DFT results

formula & system & functional & remark & V$_{built}$-in (top-electrode minus bottom-electrode electron barrier, zero electric displacement) [V] \\
\hline
(111)-oriented polar orthorhombic Hf$_{0.5}$Zr$_{0.5}$O$_2$ (space group Pca2_1) between short-circuited (0001)-oriented ruthenium electrodes & 6 cation planes thick, ordered alloy, hcp Ru strained to fit the film, abrupt single-domain model, polarization counted from cubic fluorite, with 1/4 O added for each outermost cation at its top interface & LDA on r²SCAN+rVV10 geometries & not checked against measurements; such voltages were far off in lab checks, mostly with the wrong sign & 0.00 \\
(001)-oriented polar orthorhombic Hf$_{0.5}$Zr$_{0.5}$O$_2$ (space group Pca2_1) between short-circuited (110)-oriented molybdenum electrodes & 8 cation planes thick, ordered alloy, bcc Mo strained to fit the film, abrupt single-domain model, polarization counted from cubic fluorite, with Nb in place of all the outermost cations and 1/2 O added for each outermost cation at its top interface & LDA on r²SCAN+rVV10 geometries & not checked against measurements; such voltages were far off in lab checks, mostly with the wrong sign & 0.32 \\